Simulation summary

crystal	case	theory	remark	barrier to permeation (highest point of the easiest path through the glass, relative to the free gas) [eV]	barrier to diffusion (highest point of the easiest path through the glass, relative to the lowest site) [eV]
densified non-crystalline SiO$_{2}$	one H2 molecule, at one cell's bottleneck, in a ring of 10 Si and 10 O atoms, centred 1.84 Å from the nearest atom of the undisturbed glass, closest contact H to O 2.16 Å	rev-vdW-DF2 on r²SCAN+rVV10 geometries	not checked against measurements; the glass is a bond-switching model	0.78	0.85